Calculated properties

formula & symmetry & case & functional & remark & result \\
\hline
hydroxylated hexagonal La$_2$O$_3$(0001) (rearranged, surface OH) with 0.8 HCl/nm² adsorbed & - & removal of one surface atom as H2O(g), A = 1.20 nm² per surface cell & HSE06//r2SCAN+rVV10 & not checked against measurements; an upper bound & removal energy (at the easiest site found, with any ligands taken from the surface) 1.39 eV \\
reaction H2* → 2 H* on Si-terminated CoSi2(111) precovered with 8.1 Cl per nm² & - & lateral cell area: 1.12 nm² & r2SCAN+rVV10//rev-vdW-DF2 & the same calculation in rev-vdW-DF2 missed its lab check on clean surfaces' barriers; the surface itself rearranges; DFT didn't follow the whole path & activation barrier from the adsorbed reactant 1.06 eV; reverse activation barrier from the separately adsorbed products 1.71 eV; energy of the transition state relative to the gas-phase reactant 1.02 eV \\
the reaction HBr* → Br* + H* on Si-terminated C54-TiSi2(111) precovered with 18.4 Si per nm² & - & 1.36 nm² cell & optB88-vdW//rev-vdW-DF2 & not checked against measurements; the surface itself rearranges; the layer rearranges into a lower form than its reference; an adsorbed state may be short-lived; the layer is metastable & reaction energy (each species adsorbed separately) -2.39 eV \\
SiH$_2$I$_2$ on clean Si$_{0.5}$Ge$_{0.5}$(100)-p(2×2) with buckled dimers & - & non-dissociative adsorption, θ = 0.82 nm⁻² & r2SCAN+rVV10 & one random arrangement of the alloy; at best metastable, as a reacted form is lower in r2SCAN+rVV10 & shortest bond from adsorbate I to surface Si 2.84 Å; largest change in I-Si bond length on adsorption 0.074 Å; largest change in Si-H bond length on adsorption -0.004 Å \\
[AsO$_2$(OH)$_2$]− in water & - & four-coordinate tetrahedral, total spin 0 & B3LYP-D4/C-PCM with no outer waters & - & O-H bond length of the most positive H 0.973 Å; zero-point energy 85.8 kJ/mol; coordination number of As 4 \\
non-crystalline Ga-Zn oxide of metal composition Ga:Zn = 1:1 & - & Zn atom (bonded to 4 O at 1.89 to 2.05 Å) (the higher in coupling of 2 such), melt-quench model no. 1, without defects & r2SCAN with semicore states & such values missed their lab check; a learned potential made the glass & quadrupole coupling C_Q of ⁶⁷Zn 23.8 MHz \\
amorphous Al2O3 with 7.2 F per nm² & - & reaction Al* + 3 F* + 2 HBr(g) → Al vacancy + AlFBr2(g) + 2 HF(g) at a top Al atom (originally bonded to 2 O and 2 F), 1.11 nm² cell & ωB97M-V//r2SCAN+rVV10 & r2SCAN+rVV10 missed its lab check on which materials etch; one patch of a glass that a learned potential made; the surface is metastable, as it has a lower form & overall reaction energy per atom removed 3.59 eV \\
single gas-phase pair of neutral Co and Sb atoms & - & zero of energy at infinitely separated atoms, lowest electronic state obtained & scalar-relativistic Hartree-Fock & not checked against measurements & interaction energy (2.2 Å apart) 1.540 eV \\
the reaction Mo(NH2)(OH)* → Mo(NH2)* + OH* on Mo/N-terminated β-Mo2N(001) & - & - & RPBE//rev-vdW-DF2 & this method puts whole depositions too far uphill; the program warned about an electronic state & reaction energy (each species adsorbed separately) 1.20 eV \\
α-cristobalite SiO$_2$(101) terminated by 4.9 non-geminal single silanol groups per nm² & - & reaction O-Zr(NMe2)3* → O-ZrH(NMe2)2* + MeN=CH2 (β-hydride elimination; following O-H* + Zr(NMe2)4 → O-Zr(NMe2)3* + HNMe2; the grafted Zr is bonded to one O and one OH of the surface), lateral cell area of 1.63 nm² & rev-vdW-DF2//r2SCAN+rVV10 & not checked against measurements & reaction energy (to the separated products) 2.27 eV; reaction energy (to the separated products, at the best site found) 2.19 eV; reaction energy (to the adsorbed products, before desorption) 1.33 eV; desorption energy of the gaseous product 0.93 eV \\
WSe$_2$ multilayer with 3 layers ordered AbA, CaC, AbA from bottom to top & - & sites labeled bottom to top, uppercase for anions, carriers induced equally by top and bottom gates, Fermi-Dirac occupations at 300 K, frozen geometry & rev-vdW-DF2 & not checked against measurements & share of the carriers on layer 1 from the bottom with 3×10¹³ holes per cm² 0.28; share of the carriers on layer 2 from the bottom with 3×10¹³ holes per cm² 0.43; share of the carriers on layer 3 from the bottom with 3×10¹³ holes per cm² 0.28; share of the carriers on layer 1 from the bottom with 1×10¹³ holes per cm² 0.23; share of the carriers on layer 2 from the bottom with 1×10¹³ holes per cm² 0.53; share of the carriers on layer 3 from the bottom with 1×10¹³ holes per cm² 0.23 \\
Si-O cleavage by aqueous HF/HCl in a Si(OH)$_3$-OSiH$_3$ cluster representing SiO$_2$ & - & extra explicit H2O: 3, etchant: 1 mol/L, preassociated, mechanism: associative & PBE0-D3(BJ)/SMD//B3LYP-D4 & this method missed its lab check & Gibbs energy barrier at 25 °C (largest rise from the reactants or any minimum reached first) 60.2 kJ/mol; log10 of the Eyring rate per bond in s⁻¹ (25 °C, 1 mol/L of preassociated etchant) 2.3 \\
Si(100)-(2×1):F with one F on each dimer atom & - & etch step (*Ge)SiF3 + *Ge-F → *Ge + *Ge + SiF4(g) (SiF4 leaving, with a neighbour's F; once the site has reacted with 2 F2; Ge in place of two of the site's Si neighbours), A = 1.18 nm² per surface cell & rev-vdW-DF2//r2SCAN+rVV10 & r2SCAN+rVV10 missed its lab check on desorption & reaction energy (to the separated products) -0.44 eV; desorption energy of the gaseous product 0.30 eV \\
F on O's site in amorphous In-Ga-Zn oxide (In:Ga:Zn = 3:1:1) & - & at an O site originally bonded to In at 2.03 Å, In at 2.06 Å, In at 2.09 Å & HISS & a learned potential made the glass; not checked against measurements; one site in one model; includes a lasting rearrangement of the glass & transition level below conduction band (+1/-1) -1.01 eV \\
pristine TiN(100) & - & ordered monolayer of the carboxylic acid C5H10O2 (R-COOH → RCOO* + ½ H2, R = butyl) & r2SCAN+rVV10 on rev-vdW-DF2 geometries & not checked against measurements; a small difference, which magnifies errors & reaction energy per added molecule (on going from 3.20 to 3.74 per nm², negative if favourable) -2.6 eV; reaction energy per added molecule (on going from 3.74 to 4.48 per nm², negative if favourable) -2.9 eV \\
*CHCHCHC(CH)CHC → *CCHCHC(CH)CHC + *H over Rh(111) & - & - & rev-vdW-DF2 & - & C-H distance in the transition state (breaking bond) 1.59 Å; magnitude of the transition state's imaginary frequency (rigid slab) 802 cm-1; net Bader charge on the adsorbate in the transition state -0.79 e; zero-point correction to the forward barrier -0.14 eV \\
HN(CH$_3$)$_2$/Cu(111) & - & - & rev-vdW-DF2 & this method missed its lab check on binding energies & harmonic free energy of adsorption at 10 Pa (200 °C) 0.40 eV; harmonic free energy of adsorption at 10 Pa (300 °C) 0.65 eV; harmonic free energy of adsorption at 10 Pa (400 °C) 0.89 eV \\
InP (F-43m) with Be on 1.56% of the In sites (3.1×10²⁰ cm⁻³) & - & periodic array of neutral dopants, at the undoped r2SCAN+rVV10 lattice & r²SCAN & not checked against measurements & mean linear lattice strain if the cell were freed -0.252 %; linear lattice strain per dopant density -8.21 Å³; calculated change in the band gap from the dopants' lattice strain alone 0.044 eV \\
single gas-phase pair of neutral Se and Pd atoms & - & zero of energy at infinitely separated atoms, lowest electronic state obtained & scalar-relativistic CCSD(T) & not checked against measurements & interaction energy (1.6 Å apart) 7.111 eV; interaction energy (1.8 Å apart) 0.473 eV; interaction energy (2 Å apart) -1.898 eV \\
isolated slab with 6 metal-atom layers built from bulk antipolar Pbca ZrO$_2$ in the (010) orientation & - & reference cell for hkl: 10.1 × 5.3 × 5.1 Å, O → NH substitutions per face: 2 per 51 Å² & one-shot HSE06 on r2SCAN+rVV10 orbitals and geometries & not checked against measurements & surface energy (mean of both faces, relative to the crystal and free NH3 and H2O at 0 K) 2.20 J/m²; energy relative to the bulk monoclinic (P21/c) phase and free NH3 and H2O at 0 K 640.3 meV per cation; energy of the crystal that it was cut from relative to the bulk monoclinic (P21/c) phase 54.5 meV per cation; energy change from the bare film (per O replaced by NH, taking up NH3 and giving off H2O, negative if favorable) 1.046 eV \\
pristine Ge(100) with tilted dimers in a p(2×2) arrangement & - & reaction Ge2H6 → GeH3* + GeH3*, slab cell with a surface area of 1.28 nm² & r2SCAN+rVV10 & not checked against measurements; other bonds change too & reaction energy (from the separated reactants to the adsorbed products) -0.50 eV \\
Si$_3$N$_4$(0001) (β phase, NH$_2$: 6.0 nm⁻², NH: 6.0 nm⁻²) & - & Si atom (in C4H11NSi; bonded to 2 H and N, and to N of the surface) of the adsorbed product of the step N-SiH2(NEt2)* + H → N-SiH2(NEtCHMe)* + H2 (earlier: SiH2(NEt2)2 binds at N-H and loses NEt2 as HNEt2), surface coverage 0.67 nm⁻² & PBEsol ΔSCF on r2SCAN+rVV10 geometries & its lab check passed, but had no case like this; the product may have lower forms & core-level Si 2p3/2 binding energy (from the vacuum level of the adsorbate-free surface, calibrated to one measured line) 105.06 eV; core-level Si 2p3/2 binding-energy shift (relative to the substrate's own line) 0.51 eV \\
gaseous IrF(CO) & - & name: carbonylfluoroiridium & ωB97X-D3(BJ) & - & zero-point energy 0.278 eV; lowest harmonic wavenumber 92 cm-1; highest harmonic wavenumber 2150 cm-1 \\
C & Fd-3m & La on C's site, charge +1, no free-carrier scattering & r2SCAN + T-matrix and Boltzmann transport & this method missed its lab check on dopants that give free carriers & lattice thermal conductivity at 300 K (1e17 defects/cm³) 2300 W/(m K); lattice thermal conductivity at 300 K (1e18 defects/cm³) 2080 W/(m K); lattice thermal conductivity at 300 K (1e19 defects/cm³) 1260 W/(m K); lattice thermal conductivity at 300 K (1e20 defects/cm³) 365 W/(m K) \\